Re3S4SnTe4 [R3m], neutral Sn-on-Te antisite (next to 2 Re and 1 Sn), 24-atom cell
functional: HSE12s
N(E) within ~0.4 eV of EF: 0.322 states/eV per atom

Ta3V8Au [P3m1], Sc substituting for Ta (next to 3 Au, 1 Ta and 12 V), 11.1% Sc
functional: OFR2
N(E) within ~0.4 eV of EF: 1.002 states/eV per atom